With r2SCAN, we obtain for Hf3Zr4N7 [Immm] a cell volume per atom of 11.8 Å^3/atom.

Calculations on FeMnCoNi [Pmmm] with PW91 yield a net magnetic moment μ of 2.17 Bohr magnetons per atom. Experiment gives FeMnCoNi (fcc, Fm-3m) a saturation moment per atom of 0.19 μB (as-cast, not at 0 K).

With PET-OMat-S (machine-learned potential), we obtain for 2H-Si0.5Ge0.5 a Voigt–Reuss–Hill shear modulus of 51.93 GPa, an aggregate Young's modulus Y (VRH) of 125.4 GPa and a relative total energy (Imm2 phase taken as zero) of 16.38 meV atom⁻¹.

With PBEsol, we obtain for MoCoAl10 [R-3] a cell volume per atom of 14.9 Å^3/atom.

With PBE, we obtain for NbSi4C5 [I-4m2] a computed bandgap energy of 0.00 eV.

Calculations on Cu3O2Se [P-6m2] with PBE yield a cell volume per atom of 14.3 Å^3/atom.

With r2SCAN, we obtain for ordered Hg0.125Cd0.875S0.75Se0.25 [Cm] (remark: doubtful: it includes the strain energy of another functional's geometry) an E_form of -0.73 eV/atom.

Calculations on RbGaCuAs2 [P-4m2] (at p = 2 GPa) with LDA yield a lattice constant a of 3.811 Å, a length of lattice vector c of 8.278 Å, a density of 5.090 g/cc, an average nearest-neighbor distance ⟨d_NN⟩ of 2.609 Å, a minimum first-shell distance around Rb of 3.212 Å and a maximum first-shell bond length around rubidium of 3.212 Å.